Computed values

Calculations on the ruthenium interstitial (Ruᵢ) in hexagonal La₂O₃ (space group P3̄m1, no. 164) with r²SCAN yield a closest ruthenium–oxygen distance, charge state +6 of 1.91 Å, a closest ruthenium–oxygen distance, charge state +5 of 1.98 Å, a closest ruthenium–oxygen distance, charge state +3 of 2.13 Å, a closest ruthenium–oxygen distance, charge state +2 of 2.18 Å, a closest ruthenium–oxygen distance, charge state +1 of 2.20 Å and a closest ruthenium–oxygen distance, charge state 0 of 2.11 Å.
Calculations on the Cu vacancy on Al/Cu-terminated C2/m CuAl(001) (ideal cut, lowest-energy termination, cell with β = 125°) with PBEsol + transition-state theory with r2SCAN vibrations (remark: the same calculation in r2SCAN missed its lab check on pure metals' adatoms; a lower path may exist) yield a log₁₀(D⊥ / cm² s⁻¹) of the defect at 300 °C, perpendicular to [01̄0] of -16.7, a lg(δD) for surface mass transport, δD in cm³/s, T = 100 °C, across [01̄0], stoichiometric crystal of -35.3, a lg(δD) for surface mass transport, δD in cm³/s, T = 300 °C, across [01̄0], stoichiometric crystal of -25.7 and a lg(δD) for surface mass transport, δD in cm³/s, T = 400 °C, across [01̄0], stoichiometric crystal of -23.0.
With RPBE, we obtain for the Si_3≡Si• defect near the interface of SiO₂ on Si-strained Si₀.₇₅Ge₀.₂₅(001) (0.8 Å into the Si0.75Ge0.25 from interface 2, total charge 0, reaction: Si• + NH3 → Si-NH2 + H) (remark: one path at one site in one model; the bonds that change differ from those named; the released atom ends up bonded, not free; the products have a lower arrangement; not checked against measurements) an energy of the transition state relative to the final state of 0.60 eV.
Calculations on CCCCC on Si-terminated tetragonal MoSi₂(112) with rev-vdW-DF2 (remark: the surface itself rearranges) yield a shortest adsorbate-to-substrate C–Si bond distance of 1.83 Å, a shortest adsorbate-to-substrate C–Mo bond distance of 2.25 Å and a longest C–C bond in the adsorbed species of 1.46 Å.
Calculations on an O atom (bonded to 1 In and 2 Zn; 3.22 Å from the defect) at an O vacancy holding one H (charge +1; as H on metal; the missing O was bonded to 1 In, 2 Ga and 1 Zn; nearest metals Ga at 1.7 Å, In at 2.5 Å, Ga at 2.6 Å, Zn at 2.7 Å and Ga at 3.4 Å) in amorphous InGaZnO₄ with a low mass density of 5.53 g cm⁻³ with r²SCAN (remark: such values missed their lab check; a learned potential made the glass) yield a ¹⁷O quadrupolar coupling constant C_Q of 5.50 MHz and an EFG tensor asymmetry of 0.27.
With r2SCAN+rVV10, we obtain for the etch step *RuF + *F → RuF2(g) (the Ru is an adatom, and takes F from the terrace) on Ru(0001) with a terrace F density of 1.0 per nm² (A = 1.01 nm² per surface cell) (remark: not checked against measurements; a higher saddle may lie on the way) an activation energy of 0.55 eV and a barrier for the reverse step, starting from the adsorbed products of 0.18 eV.
With DD-PBE0 on HSE06 geometries, we obtain for a pair made of the hydrogen interstitial and a gallium-site vacancy (Hᵢ–V_Ga) in GaN (charge state 0, S = 1, approximately Cs symmetry) a net unpaired spin on all gallium atoms combined of -0.02 electrons, a net unpaired spin on all hydrogen atoms combined of 0.01 electrons and a net unpaired spin on all nitrogen atoms combined of 2.01 electrons.
With scalar-relativistic r2SCAN, we obtain for a free pair of neutral potassium and chromium atoms (chromium projectile, potassium target at rest, energies in the laboratory system, classical scattering by the repulsive branch of the lowest state identified) (remark: not checked against measurements) a −(1/N)(dE/dx)_n at E = 233 eV of 374 eV Å², a −(1/N)(dE/dx)_n at E = 699 eV of 642 eV Å², a −(1/N)(dE/dx)_n at E = 2330 eV of 1090 eV Å² and a −(1/N)(dE/dx)_n at E = 6990 eV of 1530 eV Å².
With r2SCAN with semicore states, we obtain for a Zn atom (bonded to 4 O at 1.94 to 2.02 Å) (the higher in coupling of 2 such) in a-In–Ga–Zn–O with cation ratio In:Ga:Zn = 1:3:6 (undefected host, quenched structure no. 3) (remark: such values missed their lab check; a learned potential made the glass) a C_Q(⁶⁷Zn) of -16.2 MHz.
With one-shot HSE06 on r2SCAN+rVV10 orbitals and geometries, we obtain for a substrate-free HfO₂ film with a thickness of 3 cation layers, cut parallel to the (111) plane of the polar Pca21 crystal (polarization along c, 1 F⁻ adsorbed on the positive surface and 1 O replaced by F on the negative surface per 45 Å² cell) (remark: not checked against measurements; the k-mesh can miss a band edge) a surface ionization energy at the positive end of the polarization of 8.31 eV, an ionization potential (IP) of the negative polar face of 7.76 eV, an electron affinity χ of the positively poled surface of 2.45 eV, an EA of the negatively polarized surface of 1.90 eV and a computed energy band gap (counting any surface states) of 5.86 eV.
Calculations on wurtzite AlN doped with 8.33% La on the cation sites ((0001) film, biaxial strain ε = 0%, one Al₄₄La₄N₄₈ quasirandom cell, no domain walls) with r2SCAN+rVV10 (remark: not checked against measurements) yield an elastic tensor component C11 of 337 GPa, an elastic tensor component C12 of 137 GPa, an elastic tensor component C13 of 109 GPa, an elastic tensor component C33 of 337 GPa and an elastic tensor component C44 of 98 GPa.
With PBE0-D3(BJ)//ωB97X-D3(BJ), we obtain for the gas-phase dissociation Si(tBu)F3 → Si(tBu)F2 + F (remark: not checked against measurements) a bond dissociation energy (BDE) at 0 K of 6.73 eV.
Calculations on polar orthorhombic (Pca21) HfO₂ with 75% Zr on the cation sites, the dopants filling adjacent cation planes in turn, normal to the b axis (Zr₂₄Hf₈O₆₄ cell at its equilibrium lattice parameters) with r²SCAN (remark: not checked against measurements) yield a ⟨ε∞⟩ of 4.96.
Calculations on hexagonal 2H-WSe₂ (P63/mmc) with W sites 3.12% occupied by Nb (5.0×10²⁰ dopants/cm³) (non-SOC calculation, bulk layered phase, ordered array of charge-neutral dopants, undoped lattice constants from r2SCAN+rVV10) with r2SCAN on r2SCAN+rVV10 geometries (remark: not checked against measurements; the sampled k-points may miss some valleys) yield a Fermi energy below the valence band edge for jellium doping of the pure host to the same hole density of 0.257 eV.
With LDA, we obtain for a perovskite SrTiO₃ supercell of 8 formula units with 2 Ti replaced by In and 1 O removed (lowest-energy configuration found, zero stress, space group P1, pseudocubic axes with a ≤ b ≤ c) (remark: not checked against measurements; omits the quantum motion that keeps real SrTiO3 non-polar; includes local shifts around the defects) a mean polar off-centring of titanium along the a axis of 0.021 Å, an average polar displacement of Ti along b of 0.038 Å and an average polar displacement of Ti along c of 0.065 Å.
Calculations on Ni adatom on a free-standing 1H-NbS₂ monolayer with a V_S2 column vacancy (top and bottom S of the same column missing) (at its final position after adsorption) with rev-vdW-DF2 (remark: the same calculation in r2SCAN+rVV10 missed its lab check) yield an out-of-plane distance from the centre plane of the sheet of 1.23 Å.